Computed values

crystal & symmetry & system & functional & remark & result & expt. \\
\hline
MgPt$_{7}$Ge$_{2}$Bi$_{2}$ & Fmmm, No. 69 & substitutional gallium on the germanium site (GaGe), 1 of 4 replaced & PBEsol & - & substitution energy 0.32 eV & - \\
Ga$_{5}$Al$_{2}$P$_{5}$As$_{2}$ & Cm, No. 8 & neutral missing phosphorus atom (VP) (site 4 of 5), 28 atoms per supercell & r2SCAN & - & mean outward shift of the defect site's first shell of neighbours -0.165 Å; largest shift of a host atom 0.646 Å & - \\
Nb5TaGe4 & P4/m & - & LAK & doubtful: it includes the strain energy of another functional's geometry & energy of formation -0.44 eV per atom & - \\
TaB$_{2}$ & P$\bar{3}$m1, No. 164 & substitutional copper on the tantalum site (CuTa), 1 of 18 replaced & HSE06 & doubtful: it includes the strain energy of another functional's geometry & substitution energy 2.00 eV & - \\
cubic perovskite BaZrO$_{3}$ & - & substitutional lutetium on the barium site (LuBa), 1 of 8 replaced & HSE06 & doubtful: it includes the strain energy of another functional's geometry & substitution energy 2.42 eV & - \\
V$_{3}$PN(110) slab & Cmcm, No. 63 & t$_{film}$ = 8.8 Å & HSE06 & - & computed band gap 0.00 eV & bulk V3PN (filled Re3B type, Cmcm): band gap = 0 eV (a metal, no gap) \\
Sr$_{2}$CuO$_{3}$ & Immm, No. 71 & substitutional hydrogen on the oxygen site (HO) (next to 1 Cu), 1 of 15 replaced & WC & - & density of states within about 0.4 eV of the Fermi level 0.174 states/eV per atom & - \\
WMo$_{3}$SSe$_{7}$ & P3m1, No. 156 & substitutional bismuth on the molybdenum site (BiMo) (site 1 of 3), 1 of 12 replaced & r²SCAN+rVV10 & doubtful: it includes the strain energy of another functional's geometry & substitution energy 5.89 eV & - \\
SrPt$_{2}$ZnGe & - & (100) thin film, thickness: approx. 9 Å, indexing: ordered cell, substitution: Pd for outermost Pt & PBEsol & - & computed band gap 0.00 eV & - \\
Zr$_{6}$CO$_{2}$ & - & (10$\bar{1}$0) thin film, approximately 15 Å thick, indexed in the unit cell of the ordered structure & HSEsol & - & computed band gap 0.00 eV & - \\
SrNi$_{4}$P$_{2}$ & - & (001) thin film, approximately 9 Å thick, indexed in the unit cell of the ordered structure & PBEsol & - & density of states within about 0.2 eV of the Fermi level 0.890 states/eV per atom & - \\
Mg$_{2}$Y(001) slab & I4$_{1}$/amd, No. 141 & t$_{film}$ = 20.6 Å & r²SCAN+D3(BJ)-ATM+SOC & doubtful: it includes the strain energy of another functional's geometry & surface energy 1.00 J/m² & - \\